First-principles data

Within DFT (r2SCAN), the 193Ir Mössbauer spectrum of InIrBa4 [C2/c] is found to have a quadrupole splitting (Ir) of -3.51 mm/s, a field gradient Vzz (Ir) of -21.9 ×10²¹ V/m² and a field gradient's asymmetry (Ir) of 0.50.
Within DFT (r2SCAN), the 193Ir Mössbauer spectrum of Ta5Nb4Ir [P4/mmm] is found to have a quadrupole splitting (Ir) of -4.80 mm/s, a field gradient Vzz (Ir) of -31.2 ×10²¹ V/m² and a field gradient's asymmetry (Ir) of 0.00.
Within DFT (r2SCAN), the 193Ir Mössbauer spectrum of IrPd3Na4O8 [C2/m] is found to have a quadrupole splitting (Ir) of -5.23 mm/s, a field gradient Vzz (Ir) of -33.3 ×10²¹ V/m² and a field gradient's asymmetry (Ir) of 0.33.
The 193Ir Mössbauer spectrum of IrSrGe2 [Cmcm] was studied in DFT (r2SCAN), where its quadrupole splitting (Ir) equals 2.28 mm/s, its field gradient Vzz (Ir) equals 13.6 ×10²¹ V/m² and its field gradient's asymmetry (Ir) equals 0.72.
Within DFT (r2SCAN), the 193Ir Mössbauer spectrum of Ir3Ti3Ge2Si [P-62m] is found to have a quadrupole splitting (Ir) of -0.88 mm/s, a field gradient Vzz (Ir) of -5.03 ×10²¹ V/m² and a field gradient's asymmetry (Ir) of 0.90.
The 197Au Mössbauer spectrum of Al4Au2Sr3 [C2/m] was studied in DFT (r2SCAN), where its quadrupole splitting (Au) equals -1.45 mm/s, its field gradient Vzz (Au) equals -12.8 ×10²¹ V/m² and its field gradient's asymmetry (Au) equals 0.65.
The 197Au Mössbauer spectrum of AuNb3 [Cmmm] was studied in DFT (r2SCAN), where its quadrupole splitting (Au) equals -1.91 mm/s, its field gradient Vzz (Au) equals -16.6 ×10²¹ V/m² and its field gradient's asymmetry (Au) equals 0.74.
The 193Ir Mössbauer spectrum of CuIrRh2 [P4/mmm] was studied in DFT (r2SCAN), where its quadrupole splitting (Ir) equals -0.88 mm/s, its field gradient Vzz (Ir) equals -5.70 ×10²¹ V/m² and its field gradient's asymmetry (Ir) equals 0.00.
The 197Au Mössbauer spectrum of AuPtY2 [Amm2] was studied in DFT (r2SCAN), where its quadrupole splitting (Au) equals -2.01 mm/s, its field gradient Vzz (Au) equals -17.0 ×10²¹ V/m² and its field gradient's asymmetry (Au) equals 0.85.
The 197Au Mössbauer spectrum of Zn4AuPd3La2 [P-4m2] was studied in DFT (r2SCAN), where its quadrupole splitting (Au) equals 0.75 mm/s, its field gradient Vzz (Au) equals 7.04 ×10²¹ V/m² and its field gradient's asymmetry (Au) equals 0.00.
Within r²SCAN+rVV10, the 197Au Mössbauer spectrum of Bi3AuSr [Pmn2_1] is found to have a quadrupole splitting (Au) of 0.75 mm/s, a field gradient Vzz (Au) of 6.23 ×10²¹ V/m² and a field gradient's asymmetry (Au) of 0.92.
Within DFT (r2SCAN), the 197Au Mössbauer spectrum of UAuGe [P63/mmc] is found to have a quadrupole splitting (Au) of 2.00 mm/s, a field gradient Vzz (Au) of 18.9 ×10²¹ V/m² and a field gradient's asymmetry (Au) of 0.04.
Within DFT (r2SCAN), the 197Au Mössbauer spectrum of Cu5Au4 [I4/mmm] is found to have a quadrupole splitting (Au) of 0.24 mm/s, a field gradient Vzz (Au) of 2.22 ×10²¹ V/m² and a field gradient's asymmetry (Au) of 0.02.
The 193Ir Mössbauer spectrum of Os3IrK2O12 [C2] was studied in DFT (r2SCAN), where its quadrupole splitting (Ir) equals -2.18 mm/s, its field gradient Vzz (Ir) equals -14.1 ×10²¹ V/m² and its field gradient's asymmetry (Ir) equals 0.09.
The 197Au Mössbauer spectrum of V3AuN [Imma] was studied in DFT (r2SCAN), where its quadrupole splitting (Au) equals -1.26 mm/s, its field gradient Vzz (Au) equals -11.8 ×10²¹ V/m² and its field gradient's asymmetry (Au) equals 0.16.
The 197Au Mössbauer spectrum of AuRhLa2 [R-3m] was studied in DFT (r2SCAN), where its quadrupole splitting (Au) equals 0.09 mm/s, its field gradient Vzz (Au) equals 0.89 ×10²¹ V/m² and its field gradient's asymmetry (Au) equals 0.00.
Within DFT (r2SCAN), the 193Ir Mössbauer spectrum of IrNi [P4/mmm] is found to have a quadrupole splitting (Ir) of 1.09 mm/s, a field gradient Vzz (Ir) of 7.06 ×10²¹ V/m² and a field gradient's asymmetry (Ir) of 0.00.
The 197Au Mössbauer spectrum of AuZnTe2 [I-42d] was studied in r²SCAN+rVV10, where its quadrupole splitting (Au) equals 0.23 mm/s, its field gradient Vzz (Au) equals 2.15 ×10²¹ V/m² and its field gradient's asymmetry (Au) equals 0.00.
Within DFT (r2SCAN), the 197Au Mössbauer spectrum of AlAuNiZr [P-6m2] is found to have a quadrupole splitting (Au) of 0.00 mm/s, a field gradient Vzz (Au) of -0.019 ×10²¹ V/m² and a field gradient's asymmetry (Au) of 0.00.
Within r²SCAN+rVV10, the 193Ir Mössbauer spectrum of TaIrSe4 [Cm] is found to have a quadrupole splitting (Ir) of 1.94 mm/s, a field gradient Vzz (Ir) of 12.1 ×10²¹ V/m² and a field gradient's asymmetry (Ir) of 0.47.
The 193Ir Mössbauer spectrum of FeRhIr2 [I4/mmm] was studied in DFT (r2SCAN), where its quadrupole splitting (Ir) equals 0.64 mm/s, its field gradient Vzz (Ir) equals 4.14 ×10²¹ V/m² and its field gradient's asymmetry (Ir) equals 0.00.
The 193Ir Mössbauer spectrum of IrTiSi [P-62m] was studied in DFT (r2SCAN), where its quadrupole splitting (Ir) equals 0.59 mm/s, its field gradient Vzz (Ir) equals 3.73 ×10²¹ V/m² and its field gradient's asymmetry (Ir) equals 0.32.
The 197Au Mössbauer spectrum of Au2V2Ta [I4/mmm] was studied in DFT (r2SCAN), where its quadrupole splitting (Au) equals -1.17 mm/s, its field gradient Vzz (Au) equals -11.0 ×10²¹ V/m² and its field gradient's asymmetry (Au) equals 0.06.
The 197Au Mössbauer spectrum of Hf2MoAu [P4/mmm] was studied in DFT (r2SCAN), where its quadrupole splitting (Au) equals -2.65 mm/s, its field gradient Vzz (Au) equals -24.9 ×10²¹ V/m² and its field gradient's asymmetry (Au) equals 0.00.
The 197Au Mössbauer spectrum of PbAuCe [P6_3/mmc] was studied in DFT (r2SCAN), where its quadrupole splitting (Au) equals 2.28 mm/s, its field gradient Vzz (Au) equals 21.5 ×10²¹ V/m² and its field gradient's asymmetry (Au) equals 0.02.
Within DFT (r2SCAN), the 197Au Mössbauer spectrum of Ag5Au2Ge [Pbam] is found to have a quadrupole splitting (Au) of -0.50 mm/s, a field gradient Vzz (Au) of -4.68 ×10²¹ V/m² and a field gradient's asymmetry (Au) of 0.24.
The 197Au Mössbauer spectrum of AuTi2C [Cmcm] was studied in DFT (r2SCAN), where its quadrupole splitting (Au) equals 2.00 mm/s, its field gradient Vzz (Au) equals 18.9 ×10²¹ V/m² and its field gradient's asymmetry (Au) equals 0.02.
The 193Ir Mössbauer spectrum of Al5PdIrSr [Imm2] was studied in DFT (r2SCAN), where its quadrupole splitting (Ir) equals -0.46 mm/s, its field gradient Vzz (Ir) equals -2.71 ×10²¹ V/m² and its field gradient's asymmetry (Ir) equals 0.80.
Within DFT (r2SCAN), the 193Ir Mössbauer spectrum of Sn16Ir4Ba3 [I4/mmm] is found to have a quadrupole splitting (Ir) of 0.85 mm/s, a field gradient Vzz (Ir) of 5.04 ×10²¹ V/m² and a field gradient's asymmetry (Ir) of 0.78.
Within DFT (r2SCAN), the 197Au Mössbauer spectrum of Au4LaCa3 [Im-3m] is found to have a quadrupole splitting (Au) of 0.84 mm/s, a field gradient Vzz (Au) of 7.91 ×10²¹ V/m² and a field gradient's asymmetry (Au) of 0.00.
Within DFT (r2SCAN), the 197Au Mössbauer spectrum of Al2ZnAu2Y [P-3m1] is found to have a quadrupole splitting (Au) of 1.19 mm/s, a field gradient Vzz (Au) of 11.2 ×10²¹ V/m² and a field gradient's asymmetry (Au) of 0.00.
The 197Au Mössbauer spectrum of GaZnAuZr [Pmmm] was studied in DFT (r2SCAN), where its quadrupole splitting (Au) equals 1.40 mm/s, its field gradient Vzz (Au) equals 12.8 ×10²¹ V/m² and its field gradient's asymmetry (Au) equals 0.44.